First-principles data

monoclinic aluminum orthoniobate (space group C2/m) (uniaxial [010] strain of +0.8%) was studied in r2SCAN, where its longest Al–neighbour distance in the first coordination sphere equals 1.962 angstrom and its average Poisson strain equals -0.204 %. Within r2SCAN, Ag3Rh3Ir6Al4 (space group Cm) (under an applied pressure of 8 GPa) is found to have a longest Al–neighbour distance in the first coordination sphere of 3.119 angstrom and a relative volume variation of -3.312 %. orthorhombic silver aluminium oxide (uniaxial [010] strain of +0.5%) was studied in r2SCAN, where its longest Al–neighbour distance in the first coordination sphere equals 1.764 angstrom and its average Poisson strain equals -0.204 %. Within PBEsol, ordered LiIn0.5Al0.5Se0.75S1.25 (space group P1) ((100) in-plane biaxial strain of -0.5%) is found to have a longest Al–neighbour distance in the first coordination sphere of 2.394 angstrom and an out-of-plane strain ε⊥ for the (100) orientation of 0.322 %.